We ran r2SCAN meta-GGA on ordered W0.5Mo0.5Cr (space group Fm-3m, cubic) and found that its reflectance (450 nm) is 59 %, its reflectance (550 nm) is 61 %, its reflectance (633 nm) is 59 % and its reflectance (650 nm) is 59 %.
When EuMn7O12 (space group Im-3, cubic) is calculated with r2SCAN+U, the site moments (Eu) is 6.38 μB and the site moments (O) is -0.04 μB.
We ran r2SCAN meta-GGA on TiWCu (space group P4/nmm, tetragonal) and found that its nearest neighbours (Cu–Cu) is 2.56 Å, its nearest neighbours (Ti–Cu) is 2.63 Å and its nearest neighbours (W–W) is 2.70 Å.
When ScAm2NbO7 (space group Imma, orthorhombic) is calculated with r2SCAN shifted to the HSE06 gap, the calculated onset above band gap is 0.21 eV, the onset of direct absorption at 10 per μm is 3.02 eV, the direct absorption at 589 nm is 0.00 per μm and the efficiency of an ideal solar cell 0.5 μm thick by direct absorption is 8.0 %.
When Na3PaTi2S6 (space group C2/m) is calculated with r2SCAN meta-GGA, the field gradient Vzz (Ti) is -2.47 ×10²¹ V/m², the field gradient's asymmetry (Ti) is 0.94, the quadrupole coupling size (Ti) is 14.8 MHz and the highest NQR line (Ti) is 2.86 MHz.
When ScFeGe (space group P4/nmm, tetragonal) is calculated with r2SCAN meta-GGA, the mean Bader basin volume (Sc) is 11.6 Å³, the mean Bader basin volume (Fe) is 13.7 Å³ and the mean Bader basin volume (Ge) is 24.6 Å³.
When Ag2Al (space group Cm) is calculated with r2SCAN meta-GGA, the volume is 16.6 Å³ per atom.
We ran r2SCAN+rVV10 shifted to the HSE06 gap on C12H5Cl2N5O7 (space group P-1, triclinic) and found that its refractive index at 589 nm (at 62° from a) is 1.68, its refractive index at 589 nm (at 29° from a) is 2.08 and its refractive index at 589 nm (at 28° from c) is 2.42.